Formula  System  Theory  Remark  Result
reaction Mo((CH3)3CN)2Cl2* → Mo((CH3)3CN)Cl2* + (CH3)3CN* on Mo(110) precovered with 2.3 (CH3)3CN per nm²  surface cell area 1.75 nm²  optB88-vdW//rev-vdW-DF2  the same calculation in rev-vdW-DF2 missed its lab check on clean surfaces' barriers; the barrier may be too high, as the path starts above the reactants' lowest state  transition-state energy referenced to the vapour-phase reactant -1.90 eV; transition-state energy relative to that on the clean surface, both referenced to the gas phase 3.19 eV
reaction Ru(PhEt)(chd)* → Ru(chd)* + PhEt* on Ru(10-15) precovered with 5.9 O per nm²  1.69 nm² cell, PhEt: ethylbenzene, chd: 1,3-cyclohexadiene  r2SCAN+rVV10//rev-vdW-DF2  the same calculation in rev-vdW-DF2 missed its lab check on clean surfaces' barriers; the layer rearranges into a higher form than its reference, and a lower one may exist; the search may have missed a lower arrangement of the layer  transition-state energy referenced to the vapour-phase reactant -3.71 eV
reaction SiH3N(CH3)2* → N(CH3)2* + SiH3* on Si-terminated CoSi2(111) precovered with 2.7 Me-amd per nm²  1.49 nm² cell, Me-amd: N,N'-dimethylacetamidinate  RPBE//rev-vdW-DF2  the layer has a lower arrangement that the search missed; the layer rearranges into a higher form than its reference, and a lower one may exist; only an estimate, as no saddle converged  transition-state energy referenced to the vapour-phase reactant 2.81 eV
reaction Ir(EtCp)(chd)* → Ir(chd)* + (EtCp)* on Ir(211) precovered with 7.7 O per nm²  1.82 nm² cell, chd: 1,3-cyclohexadiene  optB88-vdW//rev-vdW-DF2  the same calculation in rev-vdW-DF2 missed its lab check on clean surfaces' barriers; the barrier may be too high, as the path starts above the reactants' lowest state  transition-state energy referenced to the vapour-phase reactant -1.52 eV; transition-state energy relative to that on the clean surface, both referenced to the gas phase 3.21 eV
the reaction Cu(P(CH3)3)(acac)* → Cu(CH3C(O)CHC(CH2)O)(P(CH3)3)* + H* on Al-terminated θ-CuAl2(001) precovered with 2.7 CH3CH(CH2)CH3 per nm²  1.83 nm² cell, acac: acetylacetonate  RPBE//rev-vdW-DF2  the surface itself rearranges; the layer rearranges into a higher form than its reference, and a lower one may exist; the search may have missed a lower arrangement of the layer  transition-state energy referenced to the vapour-phase reactant 1.68 eV; transition-state energy relative to that on the clean surface, both referenced to the gas phase 1.67 eV
the reaction Ni(iPr-dad)2* → Ni(iPr-dad)* + iPr-dad* on Al/Ni-terminated NiAl(110) precovered with 4.9 C2H5 per nm²  1.64 nm² cell, iPr-dad: 1,4-diisopropyl-1,4-diazabutadiene  RPBE//rev-vdW-DF2  a lower path may have been missed  transition-state energy referenced to the vapour-phase reactant 3.15 eV
surface decomposition of AlH$_{2}$(acac)* to AlH(acac)* + H* on Co(0001)  acac: acetylacetonate  RPBE//rev-vdW-DF2  -  transition-state energy referenced to the vapour-phase reactant 0.20 eV
reaction Rh(MeCp)(chd)* → Rh(cyclo[C(CH2)CHCHCHCH])(chd)* + H* on Rh(211) precovered with 1.7 (MeCp) per nm²  1.78 nm² cell, chd: 1,3-cyclohexadiene  optB88-vdW//rev-vdW-DF2  the same calculation in rev-vdW-DF2 missed its lab check on clean surfaces' barriers; the layer has a lower arrangement that the search missed  transition-state energy referenced to the vapour-phase reactant -2.00 eV; transition-state energy relative to that on the clean surface, both referenced to the gas phase 0.52 eV